First-principles data

ordered SnSi<sub>2.5</sub>Ge<sub>0.5</sub>C in Cm / PET-OMAD-S (machine-learned potential) (remark: doubtful: the cell and its end members may not have kept one structure) / energy of mixing ΔE<sub>mix</sub> (reference states: SnSi<sub>3</sub>C and SnGe<sub>3</sub>C, both in space group Cm): -38.35 meV per atom